Simulation summary

HSE06 on r2SCAN geometries predicts that an O vacancy (charge +1; the missing O was bonded to 1 In and 2 Ga; nearest metals Ga at 1.7 Å, In at 2.2 Å, Ga at 2.5 Å, Zn at 3.0 Å and Ga at 3.5 Å) in amorphous InGaZnO4 with a low mass density of 5.53 g cm⁻³ (remark: not checked against measurements; a learned potential made the glass; it may ionize in a larger cell; this form is never the stable one in HSE06) has a second-moment width √M2 of the full In, Ga and H ESR hyperfine envelope of 103.5 mT, an overall ESR hyperfine broadening from In, Ga and H nuclei (standard deviation σ, single dominant nucleus excluded) of 72.4 mT and a spin-density participation ratio normalised to a cell of about 170 atoms of 0.037.